First-principles data

Ba2PuO2(AsO4)2 (space group C2/m) was studied in r2SCAN+U, where its spontaneous magnetization equals 0.093 T.
Within r²SCAN, YTi2Ir3 (space group P4/mmm) is found to have an average volume of yttrium atoms by Bader partitioning of 14.3 Å3, an average volume of titanium atoms by Bader partitioning of 8.6 Å3 and an average volume of iridium atoms by Bader partitioning of 22.5 Å3.
hexagonal PuLaCl6 (space group P-6) was studied in r2SCAN+U, where its spontaneous magnetization equals 0.28 T.
Within r²SCAN, cubic Al2CuPt (space group Fm-3m) is found to have a spectral reflectance R(λ) at 450 nm of 52 %, a spectral reflectance R(λ) at 550 nm of 54 %, a spectral reflectance R(λ) at 633 nm of 51 % and a spectral reflectance R(λ) at 650 nm of 49 %.